Computed values

1. InP in F-43m, recoiling In atom, bonded to 4 P, 144-atom cell at 0 K, kicked along [0.34 0.92 -1], 49° from pointing at a bonded neighbour, on a line that passes 1.0 Å from the In atom 4.0 Å ahead, one trajectory after a recoil of 14.3 eV: r2SCAN molecular dynamics number of surviving In vacancies 1, number of surviving P vacancies 0.00, residual misplaced atom count (interstitial, shifted or anti-site) 1, number of atoms relocated to another lattice site of their own species 0.00, distance between the initial and final positions of the primary knock-on atom (PKA) 5.0 Å